First-principles data

compound	space group	case	method	result
La2NiZn	Amm2	at 6 GPa	OFR2	volume 21.8 Å³ per atom
CaSO₄	I4₁/amd	-	r²SCAN	calculated band gap 6.81 eV